Relaxed structures from a DFT study of an O vacancy near the interface of SiO2 on 4H-SiC(1-100)

They can include metastable forms and reference structures, such as a clean host or a free molecule. Learned potentials proposed many of the starting structures, and made any amorphous part.

A periodic cell (C80H4O68Si112, charge +1, net moment 1 μB), relaxed in r2SCAN:
264
Lattice="12.3112 0 0 0 10.0772 0 -0.1149 0.7693 25.09" pbc="T T T"
Si 7.629 5.164 0.181
Si 4.533 5.275 0.167
C 7.766 7.07 0.202
C 1.494 7.18 0.236
C 4.609 7.188 0.154
H 3.039 10.026 0.174
Si 10.754 5.141 0.345
Si 1.483 5.29 0.308
C 10.747 7.033 0.371
C 6.08 4.574 1.049
Si 6.101 2.689 1.134
Si 3.031 2.78 1.116
C 9.158 4.538 1.127
Si 3.06 7.759 1.126
Si 6.167 7.77 1.05
Si 12.299 2.649 1.157
Si 9.189 2.694 1.224
C -0.006 4.534 1.173
C 3.039 4.673 1.181
Si 9.218 7.756 1.195
Si 12.286 7.758 1.18
C 3.047 9.627 1.198
C 12.238 9.636 1.192
C 6.172 9.652 1.159
C 9.197 9.651 1.178
Si 1.502 0.192 2.038
Si 4.597 0.201 2.018
C 1.532 2.084 2.031
C 4.555 2.099 2.003
Si 7.669 0.186 2.086
Si 10.727 0.183 2.093
C 7.638 2.083 2.068
C 10.747 2.078 2.074
Si 3.049 5.246 2.943
Si 6.114 5.213 2.87
Si 9.184 5.208 2.911
Si 12.287 5.197 2.945
C 3.057 7.134 2.919
C 6.153 7.113 2.855
C 9.212 7.104 2.949
C 12.29 7.098 2.944
Si 1.517 2.702 3.813
Si 4.574 2.705 3.794
Si 7.654 2.701 3.825
Si 10.745 2.699 3.832
C 1.515 4.591 3.842
C 4.589 4.596 3.805
C 7.648 4.59 3.801
C 10.731 4.586 3.818
Si 1.517 7.743 3.82
Si 4.606 7.748 3.779
Si 7.669 7.731 3.808
Si 10.752 7.728 3.833
C 1.503 9.63 3.823
C 4.598 9.636 3.805
C 7.672 9.619 3.847
C 10.739 9.616 3.855
Si 3.051 0.179 4.695
Si 6.127 0.182 4.704
Si 9.206 0.176 4.731
Si 12.283 0.179 4.719
C 3.047 2.075 4.701
C 6.115 2.076 4.692
C 9.203 2.074 4.72
C 12.285 2.076 4.713
Si 1.508 5.219 5.612
Si 4.591 5.221 5.578
Si 7.66 5.219 5.581
Si 10.737 5.218 5.593
C 1.513 7.114 5.612
C 4.599 7.118 5.575
C 7.672 7.112 5.593
C 10.749 7.109 5.614
Si 3.045 2.698 6.469
Si 6.124 2.698 6.457
Si 9.207 2.697 6.49
Si 12.277 2.699 6.482
C 3.054 4.589 6.496
C 6.121 4.586 6.466
C 9.204 4.588 6.484
C 12.269 4.589 6.501
Si -0.029 7.736 6.498
Si 3.06 7.737 6.479
Si 6.136 7.74 6.47
Si 9.21 7.737 6.489
C -0.03 9.622 6.503
C 3.048 9.624 6.483
C 6.132 9.626 6.482
C 9.213 9.624 6.509
C 4.588 2.072 7.332
C 1.497 2.071 7.364
C 7.662 2.073 7.359
C 10.75 2.078 7.401
Si 1.508 10.255 7.372
Si 4.591 10.254 7.353
Si 7.67 10.257 7.371
Si 10.751 10.257 7.394
Si 6.123 5.217 8.23
C 6.147 7.11 8.245
Si 3.059 5.213 8.277
Si 9.203 5.216 8.259
Si 12.261 5.213 8.278
C -0.035 7.108 8.301
C 3.063 7.108 8.28
C 9.214 7.111 8.281
Si 1.491 2.684 9.128
Si 4.595 2.698 9.081
Si 7.659 2.699 9.124
C 7.654 4.587 9.103
Si 1.517 7.74 9.147
Si 4.629 7.728 9.139
C 4.597 9.611 9.126
C 7.678 9.625 9.15
Si 10.744 2.697 9.184
C 1.49 4.576 9.151
C 4.609 4.587 9.171
C 10.725 4.591 9.21
Si 7.674 7.742 9.155
Si 10.735 7.743 9.18
C 1.504 9.62 9.166
C 10.756 9.624 9.188
C 3.053 2.043 9.923
C 6.106 2.064 9.97
C 9.193 2.068 10.028
Si 3.066 10.225 10.012
Si 6.127 10.258 10.001
C -0.018 2.08 10.115
Si -0.022 10.251 10.083
Si 9.209 10.263 10.05
Si 7.642 5.225 10.847
Si 1.502 5.215 10.906
C 4.675 7.11 10.926
C 7.683 7.124 10.944
Si 4.655 5.216 10.977
Si 10.695 5.23 11.003
C 1.536 7.104 10.96
C 10.709 7.121 11.036
Si 3.038 2.694 11.619
Si 6.062 2.672 11.723
Si 9.2 2.671 11.799
C 9.115 4.547 11.783
C 3.036 4.589 11.754
Si -0.017 7.747 11.761
Si 3.144 7.711 11.779
Si 6.178 7.798 11.842
C 3.078 9.573 11.801
C 6.135 9.673 11.772
C 9.215 9.682 11.842
Si -0.023 2.714 11.926
C 6.204 4.545 11.864
C -0.052 4.627 11.895
Si 9.159 7.81 11.893
C -0.016 9.598 11.919
C 4.506 2.096 12.613
C 7.598 2.11 12.641
C 1.605 2.05 12.655
C 10.729 2.07 12.725
Si 1.581 10.218 12.71
Si 4.596 10.279 12.671
Si 7.643 10.323 12.684
Si 10.743 10.273 12.801
O 8.699 4.939 13.152
O 3.338 6.955 13.236
Si 3.011 5.374 13.44
Si 7.152 4.445 13.531
O 6.393 7.492 13.469
O 8.982 7.553 13.526
Si 0.06 5.459 13.551
H 10.662 2.454 13.754
O 2.088 2.574 13.946
O 7.311 2.833 13.893
Si 3.743 2.792 14.142
O 1.539 5.422 14.142
H 4.626 9.817 14.073
O 1.733 9.716 14.238
O 7.615 9.716 14.199
O 3.959 4.424 14.351
Si 7.659 8.087 14.355
O 10.797 9.782 14.358
O 11.365 5.223 14.773
O 6.626 5.125 14.86
O 4.172 2.089 15.501
Si 1.759 9 15.69
O 2.79 7.742 15.751
O 7.665 7.814 15.945
O 0.221 8.504 15.926
Si 11.181 9.421 15.899
O 11.055 3.155 16.389
Si 11.344 4.749 16.357
Si 6.109 5.17 16.391
O 5.08 6.423 16.463
O 9.958 8.71 16.642
O 11.554 0.665 16.724
Si 3.989 7.537 16.846
O 2.256 10.097 16.78
Si 4.192 2.855 16.933
O 5.495 3.785 16.959
O 2.969 3.904 17.083
O 0.474 4.991 17.084
O 10.13 5.493 17.086
O 4.612 9.045 17.096
O 7.436 5.28 17.253
Si 8.501 8.367 17.265
Si 11.711 2.079 17.423
O 0.943 2.481 17.679
Si 3.576 10.159 17.744
Si 1.542 3.983 17.819
O 4.148 1.589 17.947
Si 8.8 5.549 18.023
O 7.753 9.649 17.966
O 3.25 7.112 18.225
O 8.672 7.155 18.361
O 11.03 2.159 18.877
O 8.9 4.371 19.144
O 3.183 9.597 19.211
O 1.805 4.392 19.353
Si 8.008 10.214 19.506
Si 3.331 8.015 19.575
O 9.582 9.795 19.609
O 7.884 1.797 19.779
O 4.817 7.774 20.15
Si 8.564 3.254 20.312
O 11.688 8.157 20.334
Si 11.29 2.165 20.486
O 2.079 7.598 20.478
O 7.008 9.323 20.477
Si 10.672 9.38 20.728
Si 1.205 4.354 20.857
O 11.548 0.647 20.997
O 0.215 3.08 20.958
O 9.92 2.791 21.07
O 0.371 5.738 21.064
Si 0.599 7.345 21.071
Si 6.112 8.068 21.07
O 6.941 6.678 21.23
O 7.797 4.185 21.432
O 2.433 4.15 21.929
O 9.684 8.993 21.941
Si 7.81 5.654 22.156
O 9.247 6.438 22.344
O 5.495 8.332 22.535
O 0.605 7.904 22.574
Si 9.381 7.904 23.064
O 2.935 8.955 23.11
Si 2.742 4.506 23.48
Si 1.404 8.79 23.642
Si 4.473 8.924 23.613
O 4.094 5.416 23.748
O 7.318 5.47 23.706
O 0.773 10.307 23.684
O 4.962 10.49 23.739
O 7.646 0.897 23.857
O 10.496 0.87 23.886
O 1.457 5.42 23.899
O 8.003 8.248 23.902
H 10.696 5.49 24.026
O 10.656 8.133 24.047
Si 11.985 1.037 24.561
Si 6.171 1.114 24.551
Si 9.071 1.203 24.596
O 2.857 3.259 24.559
O 5.96 2.724 24.746
O -0.092 2.656 24.767
O 9.081 2.825 24.813

A periodic cell (C80H4O68Si112, charge +1, net moment 1 μB), relaxed in r2SCAN:
264
Lattice="12.3112 0 0 0 10.0772 0 -0.1149 0.7693 25.09" pbc="T T T"
Si 7.629 5.15 0.171
Si 4.531 5.272 0.167
C 7.792 7.06 0.177
C 1.492 7.181 0.24
C 4.62 7.187 0.158
H 3.04 10.028 0.179
Si 10.748 5.124 0.342
Si 1.484 5.29 0.31
C 10.745 7.021 0.357
C 6.082 4.574 1.048
Si 6.101 2.688 1.141
Si 3.03 2.781 1.115
C 9.156 4.536 1.131
Si 3.061 7.762 1.14
Si 6.165 7.777 1.074
Si 12.299 2.648 1.163
Si 9.187 2.69 1.233
C 12.303 4.537 1.176
C 3.039 4.675 1.185
Si 9.219 7.776 1.223
Si 12.292 7.769 1.197
C 3.049 9.628 1.203
C 12.238 9.64 1.196
C 6.178 9.653 1.165
C 9.201 9.654 1.183
Si 1.504 0.194 2.05
Si 4.596 0.203 2.03
C 1.533 2.086 2.034
C 4.555 2.1 2.006
Si 7.668 0.19 2.101
Si 10.731 0.188 2.108
C 7.637 2.083 2.075
C 10.748 2.08 2.08
Si 3.048 5.246 2.949
Si 6.115 5.212 2.877
Si 9.183 5.206 2.919
C 3.057 7.135 2.924
C 6.157 7.113 2.86
C 12.286 7.098 2.947
Si 12.284 5.197 2.953
C 9.212 7.104 2.95
Si 1.516 2.702 3.823
Si 4.573 2.705 3.803
Si 7.654 2.701 3.838
Si 10.744 2.699 3.845
C 1.513 4.592 3.845
C 4.589 4.596 3.807
C 7.647 4.59 3.805
C 10.73 4.588 3.822
Si 1.517 7.744 3.836
Si 7.666 7.735 3.829
Si 4.603 7.75 3.795
C 1.503 9.631 3.829
C 4.599 9.637 3.811
Si 10.753 7.731 3.854
C 7.674 9.62 3.855
C 10.74 9.617 3.863
Si 3.05 0.18 4.711
Si 6.126 0.184 4.72
Si 9.207 0.178 4.75
Si 12.284 0.179 4.737
C 3.046 2.076 4.707
C 6.114 2.076 4.698
C 9.203 2.074 4.727
C 12.285 2.076 4.719
Si 1.506 5.219 5.623
Si 4.589 5.221 5.589
Si 7.66 5.219 5.593
Si 10.737 5.217 5.606
C 1.511 7.113 5.616
C 4.599 7.118 5.58
C 7.672 7.111 5.599
C 10.748 7.108 5.621
Si 3.042 2.697 6.483
Si 6.123 2.698 6.47
Si 9.209 2.697 6.505
Si 12.277 2.697 6.498
C 3.053 4.588 6.5
C 6.12 4.585 6.471
C 9.203 4.586 6.488
C 12.268 4.587 6.505
Si -0.03 7.733 6.521
Si 3.057 7.735 6.497
Si 6.134 7.74 6.483
Si 9.21 7.736 6.509
C -0.029 9.62 6.511
C 3.046 9.623 6.491
C 6.132 9.626 6.489
C 9.214 9.623 6.518
C 4.587 2.071 7.339
C 1.496 2.068 7.372
C 7.662 2.072 7.365
C 10.75 2.075 7.409
Si 1.505 10.251 7.396
Si 4.588 10.254 7.368
Si 7.67 10.256 7.385
Si 10.753 10.253 7.416
Si 6.12 5.218 8.242
C 6.146 7.11 8.249
Si 3.053 5.213 8.29
Si 9.205 5.217 8.271
Si 12.261 5.213 8.293
C -0.037 7.105 8.308
C 3.059 7.108 8.283
C 9.215 7.111 8.286
Si 1.484 2.68 9.147
Si 4.59 2.698 9.095
Si 7.66 2.699 9.136
C 7.653 4.586 9.107
C 4.595 9.61 9.134
Si 10.754 2.694 9.201
C 1.488 4.571 9.155
C 4.607 4.587 9.176
C 10.721 4.586 9.213
Si 1.511 7.73 9.184
Si 4.623 7.726 9.15
Si 7.675 7.74 9.163
Si 10.736 7.732 9.217
C 1.501 9.615 9.178
C 7.678 9.626 9.157
C 10.758 9.62 9.199
C 3.052 2.041 9.933
C 6.106 2.064 9.975
C 9.193 2.068 10.036
Si 3.06 10.221 10.029
Si 6.126 10.257 10.011
C -0.018 2.072 10.136
Si -0.023 10.232 10.126
Si 9.215 10.26 10.061
Si 1.489 5.218 10.921
Si 7.64 5.228 10.853
C 4.673 7.112 10.932
C 7.679 7.125 10.948
Si 4.643 5.218 10.99
Si 10.712 5.232 11.014
C 1.533 7.104 10.961
C 10.708 7.122 11.03
Si 3.032 2.697 11.633
Si 6.056 2.674 11.727
Si 9.213 2.667 11.806
C 9.107 4.546 11.792
C 3.034 4.585 11.758
Si 3.126 7.701 11.785
Si 6.176 7.798 11.848
C 3.075 9.571 11.813
C 6.136 9.676 11.78
C 9.217 9.682 11.847
C 6.201 4.545 11.868
C -0.055 4.645 11.916
Si -0.021 7.651 11.942
Si 9.173 7.803 11.888
C -0.018 9.571 11.942
Si -0.02 2.754 11.952
C 4.508 2.095 12.621
C 1.603 2.049 12.671
C 7.594 2.113 12.651
C 10.729 2.07 12.738
Si 1.566 10.214 12.718
Si 4.59 10.278 12.68
Si 7.652 10.319 12.689
Si 10.758 10.268 12.807
O 8.698 4.933 13.157
O 3.347 6.95 13.241
Si 7.143 4.454 13.53
Si 2.985 5.372 13.453
Si 0.058 5.725 13.504
O 6.397 7.492 13.475
O 8.984 7.547 13.522
H 10.657 2.457 13.765
O 7.331 2.837 13.891
O 2.1 2.549 13.965
O 1.523 5.414 14.131
H 4.63 9.817 14.083
Si 3.744 2.796 14.151
O 7.62 9.716 14.203
O 1.738 9.723 14.251
O 3.956 4.426 14.355
Si 7.669 8.087 14.353
O 10.781 9.775 14.366
O 11.382 5.392 14.765
O 6.614 5.124 14.86
O 4.198 2.104 15.512
Si 1.76 9.021 15.704
O 2.791 7.761 15.77
O 7.683 7.82 15.945
Si 11.181 9.454 15.907
O 0.223 8.544 15.969
O 11.089 3.234 16.333
Si 11.377 4.838 16.3
Si 6.116 5.183 16.397
O 5.091 6.44 16.48
O 11.541 0.73 16.689
O 9.965 8.753 16.676
O 2.266 10.122 16.79
Si 4.205 2.874 16.941
Si 3.994 7.553 16.854
O 5.51 3.803 16.985
O 2.986 3.927 17.086
O 0.499 5.05 17.071
O 10.161 5.529 17.097
O 4.62 9.059 17.114
O 7.46 5.295 17.233
Si 8.505 8.381 17.266
Si 11.709 2.149 17.375
O 0.939 2.531 17.67
Si 1.55 4.029 17.798
Si 3.585 10.181 17.75
O 4.159 1.609 17.959
Si 8.821 5.57 18.006
O 7.739 9.656 17.969
O 3.257 7.126 18.24
O 8.671 7.171 18.368
O 11.017 2.204 18.835
O 8.899 4.392 19.137
O 3.189 9.619 19.221
O 1.814 4.431 19.341
Si 7.998 10.229 19.497
Si 3.33 8.038 19.579
O 9.571 9.81 19.612
O 7.876 1.811 19.769
O 4.809 7.793 20.176
Si 8.565 3.266 20.288
O 11.691 8.176 20.333
Si 11.289 2.193 20.439
O 2.082 7.627 20.495
O 7.011 9.34 20.489
Si 10.679 9.405 20.71
Si 1.207 4.373 20.836
O 0.214 3.103 20.928
O 11.552 0.674 20.961
O 9.921 2.802 21.049
O 0.374 5.756 21.068
Si 0.599 7.361 21.07
Si 6.114 8.084 21.072
O 6.946 6.692 21.232
O 7.796 4.188 21.422
O 2.426 4.16 21.924
O 9.711 9.009 21.946
Si 7.807 5.652 22.14
O 9.249 6.441 22.335
O 0.587 7.915 22.583
O 5.52 8.34 22.554
Si 9.385 7.904 23.036
O 2.94 8.946 23.117
Si 2.736 4.509 23.472
Si 1.407 8.794 23.642
Si 4.48 8.926 23.615
O 4.09 5.42 23.747
O 7.325 5.47 23.695
O 0.779 10.311 23.692
O 4.958 10.495 23.749
O 7.648 0.892 23.863
O 10.498 0.869 23.892
O 1.455 5.426 23.901
O 8.022 8.255 23.915
H 10.691 5.488 24.019
O 10.628 8.147 24.069
Si 11.988 1.042 24.564
Si 6.172 1.116 24.555
Si 9.073 1.206 24.598
O 2.854 3.265 24.558
O -0.093 2.66 24.771
O 5.965 2.725 24.751
O 9.08 2.826 24.819

A periodic cell (C80H4O68Si112, charge -1, net moment 1 μB), relaxed in r2SCAN:
264
Lattice="12.3112 0 0 0 10.0772 0 -0.1149 0.7693 25.09" pbc="T T T"
C 4.608 7.191 0.149
Si 7.626 5.168 0.184
Si 4.532 5.277 0.168
C 7.765 7.072 0.202
C 1.493 7.18 0.231
H 3.037 10.028 0.167
Si 10.753 5.142 0.345
Si 1.482 5.29 0.308
C 10.746 7.035 0.367
C 6.078 4.576 1.044
Si 6.1 2.691 1.132
Si 3.03 2.78 1.117
C 9.156 4.54 1.12
Si 3.058 7.761 1.127
Si 6.166 7.772 1.052
Si 12.299 2.648 1.153
Si 9.188 2.696 1.22
C 12.304 4.534 1.167
C 3.038 4.675 1.176
Si 9.218 7.758 1.196
Si 12.285 7.758 1.181
C 3.046 9.629 1.191
C 12.238 9.636 1.185
C 6.17 9.655 1.153
C 9.196 9.653 1.173
Si 1.502 0.193 2.039
Si 4.595 0.202 2.018
C 1.531 2.086 2.023
C 4.554 2.101 1.996
Si 7.668 0.189 2.086
Si 10.727 0.185 2.093
C 7.636 2.085 2.059
C 10.747 2.08 2.064
C 6.152 7.116 2.846
Si 3.047 5.248 2.943
Si 6.113 5.216 2.87
Si 9.184 5.21 2.912
Si 12.286 5.198 2.945
C 3.056 7.136 2.911
C 9.212 7.107 2.942
C 12.289 7.1 2.937
Si 1.515 2.704 3.813
Si 4.572 2.708 3.794
Si 7.654 2.704 3.824
Si 10.745 2.701 3.831
C 1.514 4.594 3.833
C 4.588 4.599 3.795
C 7.646 4.592 3.791
C 10.73 4.589 3.808
Si 1.515 7.745 3.824
Si 7.667 7.734 3.809
Si 10.751 7.73 3.837
Si 4.605 7.751 3.78
C 1.502 9.633 3.814
C 4.597 9.639 3.795
C 7.671 9.622 3.838
C 10.739 9.619 3.846
Si 3.049 0.183 4.696
Si 6.125 0.185 4.703
Si 9.206 0.18 4.731
Si 12.282 0.182 4.723
C 3.046 2.079 4.691
C 6.113 2.079 4.681
C 9.202 2.077 4.707
C 12.284 2.08 4.704
Si 1.505 5.222 5.615
Si 4.588 5.224 5.578
Si 7.66 5.223 5.581
Si 10.739 5.221 5.595
C 1.512 7.118 5.602
C 4.599 7.121 5.562
C 7.67 7.115 5.582
C 10.748 7.113 5.605
Si 3.038 2.703 6.472
Si 6.122 2.701 6.455
Si 9.213 2.702 6.489
Si 12.277 2.703 6.488
C 3.055 4.593 6.482
C 6.12 4.589 6.455
C 9.201 4.592 6.469
C 12.269 4.594 6.491
Si -0.03 7.739 6.509
Si 3.059 7.739 6.48
Si 6.134 7.741 6.469
Si 9.21 7.74 6.492
C -0.03 9.627 6.492
C 3.046 9.628 6.47
C 6.13 9.629 6.47
C 9.214 9.628 6.496
C 4.586 2.075 7.32
C 7.663 2.076 7.339
C 1.498 2.079 7.357
C 10.749 2.086 7.391
Si 1.506 10.263 7.378
Si 4.587 10.257 7.351
Si 7.671 10.259 7.366
Si 10.752 10.265 7.398
Si 6.12 5.219 8.231
C 6.144 7.112 8.234
Si 3.049 5.216 8.278
Si 9.211 5.22 8.258
Si 12.261 5.218 8.29
C -0.037 7.114 8.291
C 3.063 7.113 8.259
C 9.214 7.116 8.265
Si 4.585 2.701 9.079
Si 7.667 2.702 9.111
C 1.497 4.586 9.137
C 7.654 4.59 9.085
Si 4.62 7.727 9.136
Si 7.677 7.741 9.147
C 1.502 9.626 9.149
C 4.594 9.612 9.113
C 7.678 9.626 9.133
Si 1.464 2.694 9.151
Si 10.772 2.709 9.204
C 4.606 4.589 9.158
C 10.717 4.602 9.196
Si 1.515 7.743 9.159
Si 10.737 7.746 9.2
C 10.757 9.631 9.17
C 3.049 2.045 9.916
C 6.111 2.065 9.941
C 9.193 2.071 10.004
Si 3.056 10.226 10.006
Si 6.127 10.259 9.985
Si 9.217 10.266 10.037
C -0.018 2.095 10.127
Si -0.024 10.293 10.082
Si 7.652 5.226 10.836
Si 1.458 5.236 10.915
C 1.543 7.123 10.927
C 4.669 7.107 10.919
C 7.679 7.123 10.929
Si 4.639 5.213 10.978
Si 10.739 5.254 11.018
C 10.707 7.144 11.012
Si 3.033 2.698 11.619
Si 6.073 2.674 11.692
C 3.025 4.586 11.739
Si 9.206 2.674 11.774
C 6.208 4.545 11.843
C 9.126 4.552 11.762
C -0.048 4.69 11.848
Si 3.119 7.694 11.773
Si -0.007 7.751 11.832
Si 6.173 7.794 11.822
C 3.079 9.564 11.787
C 6.136 9.668 11.751
C 9.209 9.671 11.82
Si 9.172 7.802 11.872
C -0.019 9.637 11.865
Si -0.015 2.81 12.165
C 4.54 2.093 12.572
C 7.6 2.11 12.608
Si 4.592 10.281 12.64
C 1.652 2.02 12.68
C 10.671 2.044 12.723
Si 1.566 10.214 12.676
Si 7.648 10.325 12.653
Si 10.752 10.268 12.761
O 8.695 4.936 13.139
O 3.315 6.933 13.229
Si 2.967 5.348 13.442
Si 7.155 4.436 13.505
O 6.38 7.497 13.458
O 8.966 7.557 13.509
H 10.513 2.368 13.759
Si 0.134 4.526 13.81
O 7.31 2.824 13.869
O 2.209 2.43 13.993
H 4.625 9.829 14.049
Si 3.826 2.777 14.117
O 1.534 5.336 14.154
O 1.702 9.662 14.198
O 7.607 9.729 14.176
O 3.999 4.413 14.313
Si 7.653 8.1 14.326
O 10.801 9.76 14.33
O 6.629 5.104 14.849
O 11.399 5.29 14.879
O 4.324 2.116 15.486
Si 1.747 9.001 15.659
O 2.781 7.743 15.758
O 7.649 7.845 15.928
Si 11.166 9.442 15.875
O 0.218 8.557 15.995
Si 11.341 4.816 16.417
Si 6.128 5.18 16.376
O 10.967 3.233 16.522
O 5.102 6.438 16.452
O 9.945 8.732 16.645
O 11.475 0.718 16.689
O 2.288 10.123 16.72
Si 3.995 7.538 16.822
Si 4.229 2.865 16.914
O 5.498 3.836 17.026
O 2.959 3.858 17.058
O 4.627 9.042 17.084
O 0.477 4.993 17.184
O 7.475 5.29 17.216
O 10.176 5.599 17.206
Si 8.481 8.397 17.242
Si 11.667 2.101 17.433
O 0.912 2.461 17.689
Si 3.588 10.171 17.696
Si 1.547 3.948 17.82
O 4.175 1.591 17.927
Si 8.796 5.599 18.041
O 7.75 9.69 17.959
O 3.278 7.106 18.219
O 8.6 7.204 18.374
O 11.023 2.12 18.914
O 8.868 4.414 19.171
O 3.179 9.611 19.168
O 1.862 4.321 19.366
Si 3.338 8.036 19.544
Si 8.01 10.233 19.497
O 9.581 9.809 19.618
O 7.886 1.815 19.787
O 4.815 7.808 20.151
Si 8.559 3.276 20.317
O 11.69 8.169 20.341
Si 11.281 2.169 20.509
O 2.085 7.631 20.458
O 7.012 9.342 20.478
Si 10.667 9.388 20.735
Si 1.224 4.34 20.847
O 11.531 0.654 21.044
O 0.208 3.089 20.981
O 0.407 5.741 21.028
O 9.914 2.817 21.085
Si 0.613 7.351 21.053
Si 6.114 8.087 21.066
O 6.937 6.691 21.228
O 7.777 4.186 21.449
O 2.44 4.143 21.936
O 9.674 8.985 21.938
Si 7.798 5.661 22.158
O 9.242 6.434 22.342
O 5.5 8.343 22.534
O 0.62 7.891 22.565
Si 9.379 7.899 23.064
O 2.936 8.961 23.107
Si 2.743 4.507 23.483
Si 1.405 8.786 23.639
Si 4.473 8.928 23.613
O 4.094 5.419 23.744
O 7.305 5.484 23.706
O 0.767 10.3 23.675
O 4.961 10.496 23.734
O 7.645 0.899 23.852
O 10.493 0.869 23.883
O 1.457 5.421 23.895
O 8.003 8.246 23.9
H 10.695 5.497 24.024
O 10.658 8.129 24.039
Si 11.983 1.034 24.559
Si 6.17 1.117 24.551
Si 9.069 1.204 24.596
O 2.859 3.259 24.557
O 5.96 2.727 24.739
O -0.091 2.654 24.758
O 9.08 2.827 24.806
